{"compound": "AlInSb2", "space_group": "Ima2", "method": "PBE", "remark": "doubtful: it includes the strain energy of another functional's geometry", "formation enthalpy [eV atom⁻¹]": -0.1}
{"compound": "CaF2-type cobalt disilicide", "system": "ε_[111] = -1%, uniaxial", "method": "PBEsol", "calculated E_gap [eV]": 0.0}
{"compound": "cubic La3 Pb1", "space_group": "Pm-3m, cubic", "method": "LDA", "formation enthalpy [eV atom⁻¹]": -0.5}
{"compound": "hexagonal C6 Nb5", "space_group": "P6_3/mcm, hexagonal", "method": "SevenNet-l3i5 (machine-learned potential)", "bulk modulus B [GPa]": 222}
{"compound": "SnSi2", "space_group": "Imm2", "method": "SCAN", "calculated E_gap [eV]": 0.5}
{"compound": "hexagonal ordered W0.5Mo0.5Ru3", "space_group": "P-6m2, hexagonal", "system": "ε_[1-100] = -2.25%, uniaxial", "method": "PBE", "cell volume per atom [Å³/atom]": 14}
{"compound": "monoclinic Au3 Lu1 Pt1 Zr1", "space_group": "Cm, monoclinic", "method": "PBE", "N(E_F) [states/eV per atom]": 0.365}
{"compound": "monoclinic Mg1 O6 Zn5", "space_group": "Cm, monoclinic", "system": "ε_[001] = +1.2%, uniaxial", "method": "PBE", "hole eff. mass (directional harmonic avg.) [m₀]": 0.578, "E_strained − E_unstrained [meV per atom]": 0.545, "axial stress under uniaxial loading (tensile positive) [GPa]": 1.283}
{"compound": "Pt2MgCoO4", "space_group": "P2/m", "method": "PBEsol", "spin polarization near the Fermi level [%]": -14.10, "largest on-site spin moment [Bohr magnetons]": 0.141}
{"compound": "Be4Te3Se", "space_group": "P-43m", "method": "revTPSS", "formation enthalpy [eV atom⁻¹]": -0.5}
{"compound": "CrMoN2", "space_group": "P3m1", "system": "-1.5% biaxial strain in the (0001) plane, other dimensions held", "method": "PET-OMat-S (machine-learned potential)", "E_strained − E_unstrained [meV per atom]": 9.273, "average in-plane stress (tensile positive) [GPa]": -11.40}
{"compound": "rhombohedral Bi2 Se1 Te2", "space_group": "R3m, rhombohedral", "method": "PBE+D3(BJ)", "relative total energy (Cm phase taken as zero) [meV per atom]": -63.22}